Calculated properties

| Crystal | System | Functional | Remark | Result |
|---|---|---|---|---|
| MoF5* ⟶ MoF4* + F* on a 14.8 nm⁻² F-precovered, Si-terminated Mo3Si(110) surface | 1.35 nm² cell | rev-vdW-DF2 | this method missed its lab check on clean surfaces' barriers; the surface itself rearranges; an adsorbed state may be short-lived; the layer has a lower arrangement that the search missed; the layer rearranges into a higher form than its reference, and a lower one may exist; may include a further rebuilding of the surface; only an estimate, as no saddle converged | forward activation barrier from the adsorbed reactant 1.64 eV |
| the reaction SiH3N(CH3)2* → SiH2N(CH3)2* + H* on Si-terminated tetragonal MoSi2(112) precovered with 2.4 (CH3)3CN per nm² | 1.65 nm² cell | RPBE//rev-vdW-DF2 | the reactant is unbound in this method, so this means little | forward activation barrier from the adsorbed reactant 1.88 eV |
| the reaction (CH3)3CNH2* → CH3C(CH2)(CH3)NH2* + H* on Mo(110) precovered with 10.7 F per nm² | 1.12 nm² cell | rev-vdW-DF2 | this method missed its lab check on clean surfaces' barriers; the layer rearranges into a higher form than its reference, and a lower one may exist; the layer has a lower arrangement that the search missed | forward activation barrier from the adsorbed reactant 0.90 eV |
| reaction Rh(acac)(cod)* → Rh(CH3C(O)CHC(CH2)O)(cod)* + H* on Rh(211) precovered with 7.9 O per nm² | 1.78 nm² cell, acac: acetylacetonate, cod: 1,5-cyclooctadiene | RPBE//rev-vdW-DF2 | the surface itself rearranges; the reactant is unbound in this method, so this means little | forward activation barrier from the adsorbed reactant 1.65 eV |
| reaction Mo((CH3)3CN)2(N(CH3)2)2(NH3)* → Mo((CH3)3CN)2(N(CH3)2)2(NH2)* + H* on Mo/N-terminated β-Mo2N(001) | - | RPBE//rev-vdW-DF2 | the program warned about an electronic state; a much lower path may exist | forward activation barrier from the adsorbed reactant 1.79 eV |
| reaction AlH(CH3)Cl* → AlHCl* + CH3* on Al/Cu-terminated θ-CuAl2(101) | - | r2SCAN+rVV10//rev-vdW-DF2 | the same calculation in rev-vdW-DF2 missed its lab check | forward activation barrier from the adsorbed reactant 0.38 eV; transition-state level on the energy profile, with the gas-phase reactant as zero -1.26 eV |
| dissociation of Ru(C6H6)(chd)* into Ru(C6H6)* and chd* on Ru(10-11) | chd: 1,3-cyclohexadiene | rev-vdW-DF2 | this method missed its lab check; the path may rise further; only an estimate, as no saddle converged | forward activation barrier from the adsorbed reactant 1.25 eV; transition-state level on the energy profile, with the gas-phase reactant as zero -0.71 eV |
| reaction NO* → N* + O* on Si/Ti-terminated C54-TiSi2(131) (axes a < b < c) | - | optB88-vdW//rev-vdW-DF2 | the same calculation in rev-vdW-DF2 missed its lab check | forward activation barrier from the adsorbed reactant 0.31 eV |
| reaction Ni(iPr-amd)2* → Ni(iPr-amd)* + iPr-amd* on Al/Ni-terminated NiAl(110) precovered with 4.9 C2H5 per nm² | 1.64 nm² cell, iPr-amd: N,N'-diisopropylacetamidinate | rev-vdW-DF2 | this method missed its lab check on clean surfaces' barriers; the barrier may be too high, as the path starts above the reactants' lowest state | forward activation barrier from the adsorbed reactant 3.16 eV; transition-state level on the energy profile, with the gas-phase reactant as zero 2.23 eV |
| reaction Al(N(CH3)2)I* → Al(N(CH3)2)* + I* on Al-terminated D023-ZrAl3(110) | - | RPBE//rev-vdW-DF2 | - | forward activation barrier from the adsorbed reactant 0.42 eV |
| reaction Hf(N(CH3)2)3(NH)* → Hf(HN(CH3)2)(N(CH3)2)2N* on Hf/N-terminated HfN(100) | - | rev-vdW-DF2 | this method missed its lab check | forward activation barrier from the adsorbed reactant 1.67 eV |
| Si3H8* → SiH3SiH2SiH2* + H* step on a CoSi(100) slab with Co/Si termination and 3.2 Me-amd per nm² already adsorbed | 1.56 nm² cell, Me-amd: N,N'-dimethylacetamidinate | rev-vdW-DF2 | this method missed its lab check on clean surfaces' barriers; it may split as it lands; the layer has a lower arrangement that the search missed | forward activation barrier from the adsorbed reactant 0.50 eV |
| surface reaction COOH_ads → COH_ads + O_ads on single-crystal Ir(100) | - | optB88-vdW//rev-vdW-DF2 | the same calculation in rev-vdW-DF2 missed its lab check | forward activation barrier from the adsorbed reactant 0.84 eV |
| the reaction SiHCl3* → SiHCl2* + Cl* on Si-terminated CoSi2(111) precovered with 4.0 (Cp) per nm² | 1.49 nm² cell | r2SCAN+rVV10//rev-vdW-DF2 | the same calculation in rev-vdW-DF2 missed its lab check on clean surfaces' barriers; the layer has a lower arrangement that the search missed; the barrier may be too low, as DFT didn't follow the whole path | forward activation barrier from the adsorbed reactant 1.92 eV; transition-state level on the energy profile, with the gas-phase reactant as zero 1.46 eV |
| the reaction CH3CCHC(CH3)O* → CH3C(O)CHCCH2* + H* on Al/Ru-terminated RuAl(110) | - | rev-vdW-DF2 | this method missed its lab check | forward activation barrier from the adsorbed reactant 0.28 eV |
| the reaction Rh(CH2CHCH2)(CO)* → Rh(CH2CHCH2)* + CO* on Si-terminated MnP-type RhSi(011) (axes b < a < c) precovered with 15.2 Si per nm² | 1.58 nm² cell | RPBE//rev-vdW-DF2 | the surface itself rearranges | forward activation barrier from the adsorbed reactant 0.37 eV; reverse reaction barrier with respect to separately adsorbed products 0.07 eV |
| the reaction AlH(CH3)2* → Al(CH3)2* + H* on Al-terminated Al3Ti(110) precovered with 3.6 CH3CH(CH3)O per nm² | 1.4 nm² cell | RPBE//rev-vdW-DF2 | the layer rearranges into a higher form than its reference, and a lower one may exist; an adsorbed state may be short-lived; the barrier may be too low, as DFT didn't follow the whole path; the reactant is unbound in this method, so this means little | forward activation barrier from the adsorbed reactant 1.15 eV |
| dissociation of adsorbed Al(C2H5)I2 into adsorbed AlI2 and C2H5 on Al/Cu-terminated η2-CuAl(001) (axis setting b < c < a) | - | RPBE//rev-vdW-DF2 | - | forward activation barrier from the adsorbed reactant 0.62 eV; transition-state level on the energy profile, with the gas-phase reactant as zero -0.67 eV |
| surface reaction PFO_ads → PF_ads + O_ads on single-crystal Co(0001) | - | r2SCAN+rVV10//rev-vdW-DF2 | the same calculation in rev-vdW-DF2 missed its lab check | forward activation barrier from the adsorbed reactant 0.80 eV |
| reaction AlH2(Cp)* → AlH(Cp)* + H* on Al-terminated Ni2Al3(10-11) | - | r2SCAN+rVV10//rev-vdW-DF2 | the same calculation in rev-vdW-DF2 missed its lab check; an adsorbate's ring lies on the surface, and has nearly left its metal | forward activation barrier from the adsorbed reactant 0.71 eV |
| H2* → 2 H* on Al/Co-terminated CoAl(110) at 7.7 Cl nm⁻² precoverage | 0.91 nm² cell | rev-vdW-DF2 | this method missed its lab check on clean surfaces' barriers; it may split as it lands; the program warned about an electronic state | forward activation barrier from the adsorbed reactant 1.21 eV |
| the reaction Sc(CH3C(O)CHC(CH2)O)(acac)* → Sc(acac)* + CH3C(O)CHC(CH2)O* on Sc/Si-terminated ScSi(010) (axes c < a < b) | acac: acetylacetonate | r2SCAN+rVV10//rev-vdW-DF2 | the same calculation in rev-vdW-DF2 missed its lab check; only an estimate, as no saddle converged | forward activation barrier from the adsorbed reactant 2.45 eV |
| SiH2Cl2* ⟶ SiHCl2* + H* on a 6.3 nm⁻² Cl-precovered, Si-terminated PtSi(011) surface (b < a < c) | 1.58 nm² cell | optB88-vdW//rev-vdW-DF2 | the same calculation in rev-vdW-DF2 missed its lab check on clean surfaces' barriers; the surface itself rearranges | forward activation barrier from the adsorbed reactant 1.04 eV; reverse reaction barrier with respect to separately adsorbed products 0.84 eV; transition-state level on the energy profile, with the gas-phase reactant as zero 0.62 eV |
| reaction Ni(CH2CHCH2)2* → Ni(CH2CHCH2)* + CH2CHCH2* on Ni-terminated δ-Ni2Si(100) (axes b < a < c) precovered with 4.8 I per nm² | 1.05 nm² cell | r2SCAN+rVV10//rev-vdW-DF2 | the same calculation in rev-vdW-DF2 missed its lab check on clean surfaces' barriers; close to its periodic image, so may depend on the cell's size; the layer rearranges into a higher form than its reference, and a lower one may exist | forward activation barrier from the adsorbed reactant 0.23 eV |
| dissociation of adsorbed Ir(PF3) into adsorbed Ir and adsorbed PF3 on Si-terminated IrSi(011) (axes b < a < c) precovered with 16.5 Si atoms/nm² | 1.57 nm² cell | optB88-vdW//rev-vdW-DF2 | the same calculation in rev-vdW-DF2 missed its lab check on clean surfaces' barriers; the surface itself rearranges; the layer rearranges into a higher form than its reference, and a lower one may exist; only an estimate, as no saddle converged | forward activation barrier from the adsorbed reactant 1.30 eV |
| surface reaction CH3NC(CH3)NCH2O_ads → CH3NC(CH3)NCH2_ads + O_ads on single-crystal Cu(111) | - | rev-vdW-DF2 | this method missed its lab check | forward activation barrier from the adsorbed reactant 0.98 eV |
| the reaction MoHCp2* → MoH(Cp)* + (Cp)* on Si-terminated Mo5Si3(110) | - | RPBE//rev-vdW-DF2 | the barrier may be far too high, as the path may not begin at the reactant's lowest pose | forward activation barrier from the adsorbed reactant 0.55 eV |
| dissociation of adsorbed SiI3CH2CHCH2 into adsorbed CH2CHCH2 and SiI3 on Ni/Si-terminated NiSi(010) (lattice parameters b < a < c) | - | optB88-vdW//rev-vdW-DF2 | the same calculation in rev-vdW-DF2 missed its lab check; only an estimate, as no saddle converged | forward activation barrier from the adsorbed reactant 0.66 eV; transition-state level on the energy profile, with the gas-phase reactant as zero -1.67 eV |